Y4Zn3Al(10-10) surface in R-3m, 4.3 Å slab by DFT (LDA) => density of states within about 0.2 eV of the Fermi level 1.094 states/eV per atom
MnSi2(001) surface in I4/mmm, 14.6 Å slab by DFT-PBEsol => density of states within about 0.2 eV of the Fermi level 0.535 states/eV per atom, spin polarisation near the Fermi level 24.76 %, largest spin moment on one atom 0.913 μB, magnetocrystalline anisotropy (positive for an easy axis) 0.007 meV/atom, magnetocrystalline anisotropy per area of the film (positive for an easy axis) 0.143 mJ/m², orbital moment of the most magnetic element -0.001 μB
TaWCo4(10-10) surface in P63mc, 4.0 Å slab by r2SCAN+rVV10 => density of states within about 0.2 eV of the Fermi level 0.804 states/eV per atom, spin polarisation near the Fermi level -25.66 %, largest spin moment on one atom 1.905 μB
La2Rh2In(100) surface in P4/mbm, 7.6 Å slab by r2SCAN+SOC => density of states within about 0.2 eV of the Fermi level 0.436 states/eV per atom
Ba3Pd2Ge4 in C2/m, (110) surface, 4.0 Å film by DFT-PBEsol => density of states within about 0.2 eV of the Fermi level 0.326 states/eV per atom
NbRh(001) surface in Pmma, 9.6 Å slab by DFT (r2SCAN) (remark: doubtful) => density of states within about 0.2 eV of the Fermi level 0.910 states/eV per atom
SrYZn2Ga2(11-20) surface in P-3m1, 8.9 Å slab by hybrid DFT (HSE06) => density of states within about 0.2 eV of the Fermi level 0.424 states/eV per atom
Ag4Al5(100) surface in I4/mmm, 4.3 Å slab by hybrid DFT (HSE06) (remark: doubtful) => density of states within about 0.2 eV of the Fermi level 0.186 states/eV per atom
HfTaNiSi2(010) surface in C2/m, 7.6 Å slab by DFT (r2SCAN) => density of states within about 0.2 eV of the Fermi level 0.603 states/eV per atom
La3Al2Sn2 in Immm by N12 => density of states within about 0.2 eV of the Fermi level 1.009 states/eV per atom
HfTi3C2As2(11-20) surface in P3m1, 8.0 Å slab by r2SCAN+SOC => density of states within about 0.2 eV of the Fermi level 0.375 states/eV per atom
MgLaYAg in P4mm, (110) surface, 7.9 Å film by vdW-DF-C09 => density of states within about 0.2 eV of the Fermi level 1.211 states/eV per atom
TiAl3, (111) film, about 11 Å thick, with Pt for the outermost Al by DFT (LDA) => density of states within about 0.2 eV of the Fermi level 0.694 states/eV per atom
Al, (0001)-cut slab, thickness of about 14 Å, with substitution of the outermost Al by In by hybrid DFT (HSE06) (remark: doubtful) => density of states within about 0.2 eV of the Fermi level 0.363 states/eV per atom
Ta4Nb3(0001) surface in R-3m, 6.6 Å slab by hybrid DFT (HSE06) => density of states within about 0.2 eV of the Fermi level 0.845 states/eV per atom
Hf2Au3(101) surface in P4/nmm, 10.2 Å slab by DFT (LDA) => density of states within about 0.2 eV of the Fermi level 0.657 states/eV per atom
Fe7Ni2, (0001) film, about 7 Å thick ({111} on the underlying cubic axes), with Mn for the outermost Fe by PBEsol+SOC => density of states within about 0.2 eV of the Fermi level 1.365 states/eV per atom, largest spin moment on one atom 3.851 μB, largest orbital moment on one atom, in size 0.067 μB
ordered TaW0.5Mo0.5(110) surface in P4mm, 6.8 Å slab by DFT-PBEsol => density of states within about 0.2 eV of the Fermi level 1.027 states/eV per atom
LuIrSn in P-62m, (10-10) surface, 6.4 Å film by DFT-PBEsol => density of states within about 0.2 eV of the Fermi level 0.889 states/eV per atom
SrAu2AgZn2 in P-3m1, (10-10) surface, 15.4 Å film by DFT (LDA) => density of states within about 0.2 eV of the Fermi level 0.367 states/eV per atom
WMoGeSi3(010) surface in Cmcm, 4.0 Å slab by DFT-PBEsol => density of states within about 0.2 eV of the Fermi level 1.087 states/eV per atom
Zr8Sn(110) surface in I4/mmm, 6.8 Å slab by hybrid DFT (HSE06) => density of states within about 0.2 eV of the Fermi level 1.541 states/eV per atom
Ca3PdAl3Ge2 in P-62m, (10-10) surface, 18.0 Å film by DFT-PBEsol => density of states within about 0.2 eV of the Fermi level 0.511 states/eV per atom
Zr4Co(110) surface in Ibam, 10.9 Å slab by HSE12s => density of states within about 0.2 eV of the Fermi level 0.786 states/eV per atom